First-principles data

Task: estimate the DFT (LDA) result for a (001)-oriented surface of potassium sodium zinc oxide KNaZnO2 (C2/c) (4.4 Å slab).
Answer: E_vac − E_VBM 4.04 eV

Q: What does DFT-HSE06 give for a (10-11)-oriented surface of A-type lanthanum oxide (5.9 Å slab)?
A: The E_vac − E_VBM is 3.71 eV.